First-principles data

Within detailed balance with unit sticking on RPBE//rev-vdW-DF2, 1,3-CHD/Ru(10-11) (chd: 1,3-cyclohexadiene) (remark: the same calculation in rev-vdW-DF2 missed its lab check on binding energies; some starts fell apart, so it may be short-lived) is found to have a log₁₀ of the desorption rate coefficient in s⁻¹ at 200 °C of 8.7, a log₁₀ of the desorption rate coefficient in s⁻¹ at 300 °C of 10.4 and a log₁₀ of the desorption rate coefficient in s⁻¹ at 400 °C of 11.6. initially clean m-HfO2(-111) with substitutional S_O at an areal density of 6.9 nm⁻² (lateral cell area of 1.31 nm²) was studied in r²SCAN+rVV10 (remark: a rebuilt layer, which a real surface needn't reach), where its initial mean Bader charge of surface Hf later bonded to 1 added S equals 2.70 e, its mean net atomic charge (Bader) after modification, surface Hf with 1 added S neighbours equals 2.64 e, its mean Hf–O back-bond length before modification, for back bonds that stay intact, surface Hf bonded to 1 of the added S equals 2.137 angstrom and its average length of the unbroken Hf–O back bonds after surface modification, for surface Hf atoms with 1 added S attached equals 2.114 angstrom. Within r²SCAN, an O atom (bonded to 2 In, 1 Ga and 1 Zn; 2.62 Å from the defect) at interstitial H (charge -1; as H on metal; nearest metals In at 1.8 Å, Zn at 2.2 Å, Zn at 2.9 Å, Zn at 2.9 Å and Ga at 3.1 Å) in amorphous In-Ga-Zn oxide (In:Ga:Zn = 1:3:2) (remark: not checked against measurements; a learned potential made the glass; usually not the lowest form at this charge; includes a lasting rearrangement of the glass; without the cell's charged background, about 0.2 eV higher per unit of positive charge; with the core hole its sign may differ) is found to have an O 1s XPS binding energy shift (initial-state approximation) referenced to the mean of all O sites in the defect-free film of 0.14 eV and an initial-state oxygen 1s core-electron binding energy minus that of the same atom without the defect of -0.34 eV. Within r²SCAN-D4//ωB97X-D3(BJ), gas-phase MoO2ClI fragmenting into MoO2I and atomic chlorine (remark: not checked against measurements) is found to have a bond dissociation energy at 0 K of 4.39 eV. Within r²SCAN+rVV10, one indium atom on free-standing graphene with a six-atom hole (one ring) whose 6 rim atoms each carry one fluorine atom (remark: this method missed its lab check; a lower state that displaces an atom of the sheet isn't counted) is found to have a binding energy at the most stable site, relative to the free atom (positive = bound) of 1.03 eV, a ΔE at the most stable site vs. bulk In of 1.62 eV and a ΔE at the most stable site, relative to an adatom on the defect-free sheet of -0.09 eV. Within ωB97M-V//ωB97X-D3(BJ), the gas-phase dissociative ionization e⁻ + P(tBu)Cl2 → PCl2⁺ + tBu + 2 e⁻ (remark: not checked against measurements) is found to have a minimum energy thermochemically required for the reaction at 0 K of 11.28 eV. CH3CH2CH2CH adsorbed on RhAl(110) exposing both Al and Rh atoms was studied in rev-vdW-DF2, where its minimum adsorbate–surface C–Rh distance equals 2.16 angstrom, its minimum adsorbate–surface C–Al distance equals 2.19 angstrom, its minimum adsorbate–surface H–Al distance equals 1.93 angstrom and its max. C-C bond length (adsorbate) equals 1.54 angstrom. A Ga atom (bonded to 5 O; 3.17 Å from the defect) at interstitial H (charge -1; as H on metal; nearest metals Ga at 1.6 Å, In at 1.9 Å, Ga at 2.7 Å, Zn at 3.1 Å and Ga at 3.2 Å) in amorphous indium gallium zinc oxide with an atomic ratio of In:Ga:Zn = 2:2:1 was studied in HSE06 on r²SCAN geometries (remark: such values missed their lab check; a learned potential made the glass; usually not the lowest form at this charge), where its ⁷¹Ga NMR quadrupolar coupling parameter C_Q equals 15.5 MHz. Within PBE0-D3(BJ) on r²SCAN+rVV10 geometries, one H2O molecule in glassy Si2N2O (site of lowest insertion energy in one supercell, nearest atom of the unperturbed glass 2.35 Å from its center, tightest contact H–O 1.79 Å) (remark: not checked against measurements; a learned potential made the glass; for the intact gas, which may also react with the glass) is found to have a solution energy (relative to the free gas, negative if bound) of -0.39 eV. Within HSE06 on r²SCAN geometries, an O atom (bonded to 1 Ga and 3 Zn at 1.85 to 2.02 Å) in amorphous Ga-Zn oxide (Ga:Zn = 1:2) (defect-free, quenched sample 1) (remark: such values missed their lab check; a learned potential made the glass) is found to have a nuclear quadrupole coupling constant C_Q of ¹⁷O of 2.04 MHz. C on Si's site in diamond cubic Si in Fd-3m (neutral) was studied in HSE, where its direction-independent on-site spring constant k of carbon equals 14.6 eV/Å². Within harmonic transition-state theory on RPBE//rev-vdW-DF2, the reaction Al(C2H5)(dmap)* → Al(C2H5)* + dmap* on Al-terminated θ-CuAl2(001) (dmap: 1-dimethylamino-2-propoxide) (remark: DFT didn't follow the whole path) is found to have a log10(k_f/s⁻¹) at 200 °C of 1.7, a log10(k_f/s⁻¹) at 300 °C of 3.7, a log10(k_f/s⁻¹) at 400 °C of 5.0 and a log10 of the site-normalized backward rate constant in s⁻¹ at unit coverages, 300 °C of 5.7. Within r²SCAN, interstitial O at the asymmetric 35.4° grain boundary (1 -4 1)/(-11 -4 5) (Σ27) in fcc Cu (site ranked 3 of 91 from the most stable by a learned potential, 1.23 solute atoms per nm²) is found to have a minimum O-Cu internuclear distance of 1.96 angstrom, a net Bader charge of the O solute atom of -1.13 e and a Voronoi cell volume of the O solute of 9.8 Å3. the gas-phase reaction GaCl3(NCMe) → GaCl3 + MeCN (NCMe: acetonitrile) was studied in a collision-limit estimate on r²SCAN-D4//PBE0-D3(BJ) (remark: not checked against measurements), where its upper bound on log10(k∞/s⁻¹) at 200 °C equals 7.5, its upper bound on log10(k∞/s⁻¹) at 300 °C equals 9.2 and its upper bound on log10(k∞/s⁻¹) at 400 °C equals 10.4. The etch step (*O)2Si(CH3)2 + HCl(g) → (*O)SiCl(CH3)2 + *OH (HCl breaking the Si-O back bond) on amorphous SiO2 with 4.1 Si-CH3 per nm² (at the Si that starts bonded to O at 1.64, O at 1.65, C at 1.84 and C at 1.85 Å, whose 1.65 Å bond breaks, 1.45 nm² cell) was studied in r²SCAN+rVV10 (remark: not checked against measurements; one patch of a glass that a learned potential made; one site of one small amorphous model), where its ΔE_ads prior to reaction (< 0 when bound) equals -0.32 eV and its reaction energy from separated reactants to product at the most favorable site found equals -0.76 eV. Within GGA-PBEsol, the band of the wag of NH2 bonded to Al and Hf (mixed with the twist of NH2 bonded to Al and Hf; one mode per cell) at the reacting site after the step N-H* + Hf(NMe2)4 → N-Hf(NMe2)3* + HNMe2 on (NH2 + H)/AlN(10-10) at full coverage (one NH2 atop each surface Al, one H atop each surface N) (lateral cell size 0.9 nm²) (remark: not checked against measurements; the product may have lower forms; rough, from few k-points) is found to have an I_IR per cell (in-plane, x + y) of 79 km/mol. Ni substituting for Al (NiAl) in monoclinic ordered Sc0.125Al0.875N in Cm, #8 (ordered compound, not a random alloy, Wyckoff site 2a, 4 × N at d_avg = 1.91 Å) was studied in DD-RSH-CAM (remark: the carriers may be the host's own; a charge may not be stable; a further charge may be stable; this method missed its lab check), where its maximum stable charge state, q_max equals 4 e. monolayer SnS in the SnS-type structure (at +2% biaxial strain, in a form with the polar displacement turned along the zigzag axis, on the polar form's lattice) was studied in LDA (remark: not checked against measurements), where its E_tot w.r.t. the polar form equals 3.15 meV per 4-atom cell. the aqueous equilibrium [Si(OH)4] + C4H6O6 ⇌ [Si(C4H5O6)(OH)3] + H2O (ligand, in any protonation state: L-tartrate) was studied in ωB97M-V/C-PCM//B3LYP-D4 with no outer waters (remark: not checked against measurements, and ωB97M-V/SMD's mean absolute error on binding constants is 8.1 log units), where its log K value for the reaction at 25 °C equals -1.6. Within HSE, interstitial O next to interstitial O in 4H-SiC in P63mc (4H polytype, charge -1, spin 1/2, about C1 symmetry, nucleus: O with 3 Si at 1.75 to 1.91 Å, part of the defect, 2.1 Å from the atom with the most spin) (remark: this charge is never the stable one) is found to have a smallest-magnitude principal value of the ¹⁷O hyperfine tensor of -1.19 MHz, an oxygen-17 hyperfine interaction tensor eigenvalue with the middle absolute value of -1.38 MHz, a largest-magnitude principal value of the ¹⁷O hyperfine tensor of -158 MHz and a core-polarization contribution to the ¹⁷O isotropic hyperfine coupling constant of 44.2 MHz. the gas-phase reaction SbCl2(NMe2) → SbCl2 + NMe2 was studied in CCSD(T)//PBE0-D3(BJ) (remark: not checked against measurements), where its bond dissociation enthalpy, ΔH_298 equals 240.7 kJ/mol. Within r²SCAN, an excess Mo atom in non-crystalline HfSiO4 (net charge +2, Fermi energy at midgap, cell average over ground-state sites) (remark: not checked against measurements; a learned potential made the glass) is found to have a solution energy referenced to bulk Mo of 1.79 eV and an insertion energy relative to an isolated Mo atom of -3.83 eV. Within r²SCAN, an O vacancy with added 2 H near the interface of amorphous SiO2 on amorphous InGaZnO4 (model 2) (a-SiO2 side of interface 1, d = 1.7 Å) (remark: one site in one model; the passivant doesn't stay bonded at the defect; includes a wider rearrangement of the stack; an unsure charge correction; its depth differs with its charge; the same calculation in HSE06 missed its lab check) is found to have a thermodynamic transition level ε(+4/0) relative to the valence band maximum of amorphous InGaZnO4 of 1.50 eV. Within ωB97M-V without VV10//ωB97X-D3(BJ), gaseous LaCl2(SH) (name: dichloro(sulfanyl)lanthanum) (remark: not checked against measurements) is found to have a mean static electronic polarizability volume α′ of 14.5 Å3. The reaction Si-C + HF → Si-F + H-C of one molecule with one Si-C bond in hydrogenated amorphous silicon carbonitride (SiCN:H) with 39% H (modelled as Si36N22C28H54) (at one 1.92 Å bond picked for a low transition state, with the attacked Si bonded to 2 N and 2 C, and the leaving C to 1 H and 3 Si at angles of 93°, 102° and 146° to the bond) was studied in r²SCAN on r²SCAN+rVV10 geometries (remark: not checked against measurements; the glass is a bond-switching model), where its insertion energy of the intact molecule from the gas phase to a site beside the bond in the empty glass equals -0.26 eV. Within HSE, an O vacancy with 2 N in place of 2 O beside it near the interface of amorphous Al2O3 on amorphous InGa3Zn2O8 (0.3 Å into the amorphous InGa3Zn2O8 from interface 1) (remark: one site in one model; the defect moves or rebonds away from this site) is found to have a net spin moment of the cell at charge +4 of 0.00 Bohr magnetons. Y,Ge-codoped t-Hf0.5Zr0.5O2 (P42/nmc) with 6.25% Y and 3.12% Ge on the cation sublattice and 1.56% of O sites vacant for charge compensation (relaxed lattice parameters and positions (zero stress), one Zr15Hf14Y2GeO63 SQS, no configurational averaging) was studied in HSE (remark: not checked against measurements), where its calculated E_gap (counting any defect levels) equals 5.82 eV. Within a collision-limit estimate on CCSD(T)//PBE0-D3(BJ), the gas-phase reaction Ti(SiH3)(NMe2)3 → Ti(NMe2)3 + SiH3 (remark: not checked against measurements) is found to have an upper bound on log10(k∞/s⁻¹) at 200 °C of -9.8, an upper bound on log10(k∞/s⁻¹) at 300 °C of -4.9 and an upper bound on log10(k∞/s⁻¹) at 400 °C of -1.5. cerium-doped HfO2 in the polar Pca2_1 phase, Ce on 6.25% of cation sites (ε_xx = ε_yy = -3% referred to the polar phase's (001) plane, this phase's own lowest-energy orientation, one SQS realization, Hf30Ce2O64) was studied in r²SCAN+rVV10, where its effective CN of Ce equals 6.6, its mean bond length at Ce sites equals 2.248 angstrom, its effective CN of Hf equals 6.8, its mean bond length at Hf sites equals 2.125 angstrom, its effective CN of O equals 3.4 and its mean bond length at O sites equals 2.129 angstrom. Within rev-vdW-DF2, the CCHCH(O)CCC* fragmentation step giving CCCCHO* + CHC* on an Mo(110) slab (remark: not checked against measurements) is found to have a reaction energy at infinite separation of the adsorbed species of -1.00 eV. Within TASK on r²SCAN geometries, Si3Ge (P-4m2) with Ga on 1.04% of the Si sites (3.8×10²⁰ cm⁻³) (ordered alloy, periodic array of neutral dopants, site beside 2 Si and 2 Ge, at the undoped r2SCAN lattice, site symmetry mm2, no spin-orbit coupling) (remark: not checked against measurements; another form is close in energy, and other methods may prefer it) is found to have a ratio of doped to pristine band group velocity at the Fermi level, with supercell folding corrected for of 0.98, a retained spectral weight (unfolded band, Fermi surface) of 91 %, a Ga character of the band at the Fermi surface of 3.5 % and a pre-doping band weight on the replaced atom at E_F of 0.7 %. a 3-layer stack of MoSe2 in AbA BcB CaC stacking (sites lettered from the bottom, anions in capitals, doped by two symmetric gates, carriers at 300 K, atoms held fixed, steps are vacuum above minus below, each extrapolated to the plane midway between the outermost atoms) was studied in rev-vdW-DF2 (remark: the same calculation in r2SCAN+rVV10 missed its lab check), where its step in electrostatic potential with 3×10¹³ free holes per cm² equals -55.2 mV, its step in electrostatic potential with 1×10¹³ free holes per cm² equals -88.2 mV, its step in electrostatic potential with 0.3×10¹³ free holes per cm² equals -102.4 mV, its potential jump at n = p = 0 equals -108.9 mV, its potential step at an electron density of 0.3×10¹³ cm⁻² equals -99.7 mV and its potential step at an electron density of 1×10¹³ cm⁻² equals -80.6 mV.